{"compound": "gaseous SiF3(NCO)", "system": "name: trifluoro(isocyanato)silane", "method": "binary-encounter-Bethe (BEB) theory on Hartree-Fock orbitals with an ωB97M-V threshold", "remark": "not checked against measurements", "total ionization cross section at an incident electron energy of 200 eV [Å²]": 7.59, "total ionization cross section at an incident electron energy of 500 eV [Å²]": 4.98, "total ionization cross section at an incident electron energy of 1000 eV [Å²]": 3.16}
{"compound": "gaseous SO3", "system": "name: sulfur trioxide", "method": "binary-encounter-Bethe (BEB) theory on Hartree-Fock orbitals with an ωB97M-V threshold", "remark": "not checked against measurements", "total ionization cross section at an incident electron energy of 200 eV [Å²]": 5.07, "total ionization cross section at an incident electron energy of 500 eV [Å²]": 3.25, "total ionization cross section at an incident electron energy of 1000 eV [Å²]": 2.04}
{"compound": "gaseous MoF4Cl2", "system": "name: dichlorotetrafluoromolybdenum", "method": "binary-encounter-Bethe (BEB) theory on Hartree-Fock orbitals with an ωB97M-V threshold", "remark": "not checked against measurements; Hartree-Fock's electronic state may differ from DFT's", "total ionization cross section at an incident electron energy of 200 eV [Å²]": 10.8, "total ionization cross section at an incident electron energy of 500 eV [Å²]": 6.87, "total ionization cross section at an incident electron energy of 1000 eV [Å²]": 4.31}